HSE06 with 40% exact exchange gives NbTlO3 in Ima2 (share: 40) a HSE06 bandgap (40% HF exchange) of 2.09 eV. r2SCAN+U fit to orders gives NiCoF6 in P21/c a θCW (fit to energies of magnetic configurations) of -319 K. r2SCAN+U gives Li3FeO4 in C2 a highest magnetic moment on any atom of 3.32 μ_B and a net magnetization of 0.26 T. PBE predicts that Mg2NbNi3Sb3 in P3m1 has a density ρ of 6.79 g cm⁻³, a cohesive energy (E_coh) of 3.97 eV per atom and a DOS at the Fermi level of 0.52 per eV per atom. r2SCAN+U predicts that Li3Ni2F9 in P1 has a density ρ of 3.72 g cm⁻³ and an energy above the lowest-energy combination of other phases of 57 meV/atom. r2SCAN+U predicts that Ni2MgLi2O5 in Cm has a ΔHf of -1.79 eV per atom. r2SCAN+U gives Fe3GeO6 in C2 a cell volume per atom of 10.9 Å^3/atom. r2SCAN predicts that Be14Co3Lu2 in R-3m has a ΔHf of -0.19 eV per atom. r2SCAN+rVV10 predicts that Mn4ZnS5 in I-4m2 has a density ρ of 3.58 g cm⁻³, an energy above the lowest-energy combination of other phases of 5 meV/atom and a cohesive energy (E_coh) of 4.16 eV per atom. r2SCAN gives VTaH2Se4 in P-6m2 a density ρ of 6.76 g cm⁻³, an energy above the lowest-energy combination of other phases of 42 meV/atom and a cohesive energy (E_coh) of 4.13 eV per atom. PBE gives MnRbF4 in P2_1/c a ΔHf of -2.64 eV per atom. r2SCAN+U gives Al2NiSiO6 in R3 a highest magnetic moment on any atom of 1.68 μ_B, a net magnetization of 0.00 T and a min(E_non-FM) − EFM of -1 meV per magnetic atom. r2SCAN gives Ti4Mn6NiSi in P-3m1 a density ρ of 5.88 g cm⁻³, an energy above the lowest-energy combination of other phases of 39 meV/atom, a cohesive energy (E_coh) of 4.23 eV per atom and a DOS at the Fermi level of 0.52 per eV per atom. a fit to the RPA's screening (on r2SCAN's bands) gives Ba4CdZnP4 in I222 a range-separation parameter μ of 1.20 Å⁻¹. PBE predicts that Mo2TaCuS6 in P6_3/mcm has a theoretical electronic band gap of 0.77 eV. PBE predicts that IrZr in P6_3/mmc has a ΔHf of -0.77 eV per atom.